(109)[010] symmetric tilt GB in C11b-structured MoSi2 / r2SCAN (remark: not checked against measurements) / work of separation: 3.65 J/m²
Mn at the Σ11 (113)[1-10] symmetric tilt grain boundary in bcc Mo, one solute atom per 0.99 nm² / r2SCAN (remark: not checked against measurements) / free-surface segregation energy from a substitutional site in bulk Mo (negative if bound) (solute at its most stable site on either fracture surface): -1.01 eV
beta-Si3N4 (space group P63/m, hexagonal), nearest-neighbor V_N–H_i pair, charge +1, spin 1/2, on the N site with 3 Si at a mean 1.73 Å, about Cs symmetry, nucleus: Si with 3 N at 1.69 to 1.71 Å, 3.1 Å from the atom with the most spin / PBEsol on HSE06 geometries (remark: this charge is never the stable one) / net spin on the atom (in its Voronoi cell): 0.153 electrons
Ga1 In1 O4 Zn1 (space group P2/m, monoclinic), V_Zn, ordered cations, ground-state configuration in each charge state / r2SCAN (remark: not checked against measurements) / lowest principal value of the elastic dipole (positive if it expands the crystal) (charge -2, Fermi level at the valence band top): -7.8 eV / middle principal value of the elastic dipole (positive if it expands the crystal) (charge -2, Fermi level at the valence band top): 1.0 eV / highest principal value of the elastic dipole (positive if it expands the crystal) (charge -2, Fermi level at the valence band top): 2.9 eV
p-OSG (SiCOH) with 2 CH3 per 3 Si (cell composition Si27C18O45H54), one H2 molecule, most favorable site in one cell, center to nearest glass atom 3.04 Å before insertion, shortest contact after insertion 2.78 Å for H–O / r2SCAN+rVV10 (remark: not checked against measurements; the glass is a bond-switching model) / solution energy (from the free gas, negative if bound): -0.10 eV / zero-point correction to the solution energy: 0.05 eV
clean Pt(111) surface after uptake of 3.7 Cl atoms/nm², 0.80 nm² surface cell / RPBE//r2SCAN+rVV10 (remark: r2SCAN+rVV10 missed its lab check on level shifts; r2SCAN+rVV10's magnetism here may be an artefact) / work function: 5.35 eV / change in work function from the unmodified surface: -0.15 eV
the third transition state in the aqueous cleavage of the Ta-O bond of TaO(OH)2-OTaO(OH)2 (a cluster model of Ta2O5) by HF with H3O⁺, 3 further explicit waters, etchant at 1 mol/L, its parts already together, a path on which the metal first binds the new group; at this point: Ta-O breaks / B3LYP-D4/C-PCM / Ta-O distance (bond to the leaving group): 3.164 Å / magnitude of the imaginary frequency: 81 cm-1
isolated neutral Mg–Br diatomic system, lowest potential curve found, separated-atom asymptote set to zero / scalar-relativistic PBE0 (remark: not checked against measurements) / interaction energy (0.2 Å apart): 8037.0 eV / interaction energy (0.25 Å apart): 5045.5 eV / interaction energy (0.3 Å apart): 3301.7 eV / interaction energy (0.35 Å apart): 2241.0 eV / interaction energy (0.4 Å apart): 1579.1 eV / interaction energy (0.45 Å apart): 1153.2 eV
In-Ga-O in the amorphous phase (In:Ga at. ratio 3:1), O atom (bonded to 4 In; 3.68 Å from the defect) at an O vacancy (charge +2; the missing O was bonded to 3 In; nearest metals In at 2.2 Å, In at 2.3 Å, In at 2.3 Å, In at 3.6 Å and In at 3.6 Å) / HSE06 on r2SCAN geometries (remark: such values missed their lab check; a learned potential made the glass; the sign means little, as η is near 1) / quadrupole coupling C_Q of ¹⁷O: -3.76 MHz
rutile TiO2 supercell (8 formula units) containing 1 oxygen vacancy and 2 Ga substituting for Ti, lowest-energy configuration found, (101) film coherently strained to RuO2, space group P1 / PBEsol (remark: not checked against measurements; for one orientation of the dopants) / lowest zone-center optical phonon (23-atom cell, no LO-TO splitting): 66 cm-1 / highest zone-center optical phonon (23-atom cell, no LO-TO splitting): 842 cm-1
bare (0001)-oriented ruthenium surface, surface Ru atom (bonded to 9 Ru, and to Ru of the adsorbate; level with the adsorbate-free surface's top heavy atom; one of 2 alike) beside reacted RuCp2 (split into C10H9Ru (on Ru) and H (on Ru)), areal coverage of 0.99 per square nanometer / PBEsol ΔSCF on r2SCAN+rVV10 geometries (remark: its lab check passed, but had no case like this; other products may be lower) / core-level Ru 3d5/2 binding energy (from the Fermi level, calibrated to one measured line): 279.72 eV / core-level Ru 3d5/2 binding-energy shift (relative to the substrate's own line): -0.27 eV
isolated V atom on free-standing monolayer h-BN with a tetravacancy (one N and its 3 neighbours removed) whose 6 rim sites are occupied by O / r2SCAN+rVV10 (remark: not checked against measurements; assumes that the spin changes freely) / barrier to pass through the sheet from where it lands: 0.15 eV
shorted capacitor of polar (Pca21) Hf0.5Zr0.5O2 (001) on Ti-ended TiN(111) and under W(110), 8 cation planes thick, ordered alloy, rock-salt TiN and bcc W strained to fit the film, abrupt single-domain model, polarization counted from cubic fluorite, at the top electrode / PBEsol with a finer k-mesh on r2SCAN+rVV10 geometries (remark: the same calculation in r2SCAN+rVV10 missed its lab check; includes any change in the interface's bonding) / change in the electron barrier on polarization switching (pointing away from the electrode minus toward it): -0.49 eV
polar orthorhombic (space group No. 29) Hf0.5Zr0.5O2 co-substituted with Al (3.12% of cation sites) and Ga (3.12% of cation sites) plus compensating O-site vacancies (1.56% of O sites), zero external stress, random alloy modelled by one Hf15Zr15AlGaO63 SQS / LDA (remark: not checked against measurements) / lattice constant a: 5.182 Å / lattice constant b: 4.981 Å / lattice constant c: 5.008 Å
vacuum-separated HfO2 (101) slab containing 8 cation planes and constructed from the non-centrosymmetric orthorhombic structure (space group Pca2_1), polar axis along c, N substituted for O on the positive face and F for O on the negative face, 1 of each per 36 Å² cell / LDA on r2SCAN+rVV10 geometries (remark: not checked against measurements) / surface energy (mean of both faces, relative to the crystal and free HF and NH3 and H2O at 0 K): 2.13 J/m² / energy relative to the bulk monoclinic (P21/c) phase and free HF and NH3 and H2O at 0 K: 654.2 meV per cation / energy of the crystal that it was cut from relative to the bulk monoclinic (P21/c) phase: 48.6 meV per cation / energy change from the bare film (per pair of charges put on the faces, taking up HF and NH3 and giving off H2O, negative if favorable): -0.334 eV / vacuum level at the polarization's positive face minus that at its negative face: -0.71 eV
solid Ga(C9H21Sb)(tBu)3 (C9H21Sb has SMILES C[CH](C)[Sb]([CH](C)C)[CH](C)C), molecular solid, P21/c, 4 f.u. per primitive cell / rev-vdW-DF2 / density: 1.355 g/cm³ / lattice constant along the unique axis: 8.984 Å